With PBEsol on HSE06 geometries, we obtain for a Si dangling bond (backed by three O) (charge +1; 5.7 Å into the amorphous SiO2 from the interface; nearest its centre are Si at 0.0 Å, O at 1.5 Å and O at 1.5 Å) in a stack of nitrided SiO2 on Si0.75Ge0.25(110) pseudomorphically strained to Si (remark: atoms' shifts narrowly missed their lab check; one small model of the interface) an initial-state O 1s binding-energy shift caused by the defect (one atom 3.2 Å from the defect's centre) of 0.79 eV, an initial-state O 1s binding-energy shift caused by the defect (one atom 3.3 Å from the defect's centre) of 0.70 eV, an initial-state O 1s binding-energy shift caused by the defect (one atom 3.5 Å from the defect's centre) of 0.88 eV, an initial-state O 1s binding-energy shift caused by the defect (one atom 3.6 Å from the defect's centre, the lower in value of 2 sorts there) of 0.67 eV, an initial-state O 1s binding-energy shift caused by the defect (one atom 3.6 Å from the defect's centre, the higher in value of 2 sorts there) of 0.83 eV and an initial-state O 1s binding-energy shift caused by the defect (mean over 3 atoms 3.8 Å from the defect's centre) of 0.76 eV.